Computed values

PBEsol run on P substituting for Si at the Σ5 (310)[001] symmetric tilt grain boundary in fluorite CoSi2, solute coverage of 1.12 nm⁻² (remark: not checked against measurements; a lower structure may exist) finished: lowest segregation energy relative to the same kind of site in bulk CoSi2 (negative if bound) = -0.55 eV